First-principles data

rev-vdW-DF2//r2SCAN+rVV10 gives AlMe3 adsorbed on Si(111), with one CH3 on each top Si atom (molecular adsorption, coverage 0.87 nm⁻²) (remark: not checked against measurements) an adsorption energy relative to half a TMA dimer in the gas phase of 0.04 eV.
r²SCAN predicts that a Zn atom (neighbours O at 1.87, 1.91 and 2.07 Å; nearest metal Ga at 2.79 Å; 1.74 Å from the defect) at an O vacancy (charge +1; the missing O was bonded to 1 In, 1 Ga and 1 Zn; nearest metals Zn at 1.7 Å, Ga at 1.9 Å, In at 2.7 Å, Zn at 3.3 Å and Zn at 3.3 Å) in amorphous InGaZnO_x (In/Ga/Zn molar ratio 5/1/6) (remark: not checked against measurements; a learned potential made the glass; it may ionize in a larger cell; the isotropic part lacks core polarization; this form is never the stable one in HSE06) has an isotropic ⁶⁷Zn hyperfine coupling constant of 122 MHz, a smallest-magnitude ⁶⁷Zn A-tensor principal component of 111 MHz, a principal value of A(⁶⁷Zn) with the second-largest magnitude of 116 MHz and a ⁶⁷Zn hyperfine tensor eigenvalue of greatest magnitude of 139 MHz.
HSE06 predicts that Sc5Rh2In4 (Pbam) (r2SCAN structure, axes c < a < b) has an average carrier speed at the Fermi level of 5.40 ×10⁵ m/s.
r²SCAN gives La-doped wurtzite GaN with La on 8.33% of cation sites ((0001) thin film under 0% biaxial strain, one quasirandom Ga44La4N48 supercell) (remark: not checked against measurements) a static dielectric constant perpendicular to c at fixed strain of 11.20 and a static relative permittivity ε_r along c at constant strain of 12.54.
RPBE on r2SCAN geometries predicts that vacancy-mediated migration of Na in MoSi2 (I4/mmm) (substitutional on the Si site, paired with V_Si) (remark: not checked against measurements; may not be converged with the cell's size) has a solute–vacancy binding enthalpy at 0 K (positive when the pair is bound) of 0.02 eV.
one-shot HSE06 on r2SCAN+rVV10 orbitals and geometries predicts that an isolated slab of 6 cation layers cut parallel to the (001) plane of β-Ga2O3 (space group C2/m) (clean slab, indexed to a 12.2 × 3.0 × 5.8 Å bulk cell) (remark: not checked against measurements) has a surface energy (mean of both faces) of 1.4 J m-2 and an energy relative to the bulk β (C2/m) phase of 280.4 meV per cation.
optB88-vdW//rev-vdW-DF2 gives a C6H8 (1,3-cyclohexadiene) adlayer on Ru(10-15) (1.69 nm² cell, chd: 1,3-cyclohexadiene) (remark: not checked against measurements) an average binding energy per adsorbate at 0.6 per nm², with negative meaning bound of -2.97 eV, an average binding energy per adsorbate at 1.2 per nm², with negative meaning bound of -2.90 eV, an average binding energy per adsorbate at 1.8 per nm², with negative meaning bound of -2.81 eV, an average binding energy per adsorbate at 2.4 per nm², with negative meaning bound of -2.67 eV and an average binding energy per adsorbate at 3.0 per nm², with negative meaning bound of -2.18 eV.
r2SCAN+rVV10 gives t-HfO2(100) (space group P42/nmc) between Ti-terminated TiN(111) electrodes in short circuit (8 cation planes thick, clamped to the polar phase's lattice, pseudocubic indices, fourfold axis in the plane along the polar phase's long axis, rock-salt TiN strained to fit the film, abrupt single-domain model, planes counted from an interface, mean of both sides) (remark: not checked against measurements) a cation ⟨q_Bader⟩ in cation layer 1 of 1.99 e, a cation ⟨q_Bader⟩ in cation layer 2 of 2.65 e, a cation ⟨q_Bader⟩ in cation layer 3 of 2.66 e and a cation ⟨q_Bader⟩ in cation layer 4 of 2.66 e.
r²SCAN gives a nearest-neighbor Al_Ga–O_i pair in ZnGaInO4 (P2/m) (Ga and Zn ordered in rows, charge 0, Cs symmetry, local vibrational mode: the highest of 2, mainly a stretch of O-O) a normalised kinetic energy distribution (KED) weight in the mode for a neighbouring O atom 1.45 Å away from the defect's O of 0.53 and a fractional contribution of the defect's oxygen atom to the kinetic energy of the mode of 0.46.
ωB97X-D3(BJ) predicts that the gas-phase conversion of RhH(CO)4 to Rh(CH3O)(CO)4 via protonolysis by CH3OH with release of H2 has an entropy of reaction at 298 K and 1 bar of -30.7 J/(mol K) and a vibrational zero-point term in Δ_rH of -21.0 kJ mol⁻¹.
r²SCAN predicts that Hf on Si's site next to interstitial H in α-quartz SiO2 (P3221) (net spin 1 μB at charge 0 and 0 μB at charge -1, in a metastable form at charge 0) (remark: one charge is never the lowest (negative U); such energies were too low in their lab check) has a vertical PL energy, conduction band electron captured by the defect at q = 0 of 0.44 eV, a vertical defect-to-conduction-band transition energy, initial charge -1 of 5.37 eV, a vertical optical emission energy, defect to valence band, charge -1 before capture of 1.24 eV and a vertical valence-band-to-defect transition energy, initial charge 0 of 6.17 eV.
one-shot HSE06 on r2SCAN+rVV10 orbitals and geometries gives a free-standing (100) film of 6 cation layers cut from polar orthorhombic (Pca21) HfO2 (polar axis c, with 1 × (O replaced by 2 Cl) on each face per 25 Å² cell) (remark: not checked against measurements; the k-mesh can miss a band edge) an electron affinity (EA) based on the bulk conduction band edge, averaged over the top and bottom surfaces of 3.15 eV.